First-principles data

When F3SiNHCH3 (T = 230 °C) is calculated with PBE-D3, the transition-structure energy on the oxide substrate is 0.34 eV, the oxide-surface reaction energy is -0.50 eV, the log10 of the oxide selectivity is 1.50 and the log10 of the exposure required for full coverage of the hole, in Pa·s is 5.88.
When GeH3(NCCCC) at a temperature of 150 °C is calculated with PBE-D3, the transition-structure energy on the oxide substrate is -0.02 eV, the oxide-surface reaction energy is -0.34 eV, the log10 of the oxide selectivity is 8.04 and the log10 of the fractional coverage θ on the less reactive surface is -7.55.
We ran PBE-D3 on SiMe(NMe2)3, 200 °C and found that its transition-structure energy on the oxide substrate is 0.34 eV, its oxide-surface reaction energy is -0.74 eV and its log10 of the oxide selectivity is 8.54.
We ran PBE-D3 on GeHMe2(N1CCCC1), 250 °C and found that its transition-structure energy on the oxide substrate is -0.10 eV, its oxide-surface reaction energy is -0.41 eV, its log10 of the oxide selectivity is 7.58 and its log10 of the fractional coverage θ on the less reactive surface is -7.05.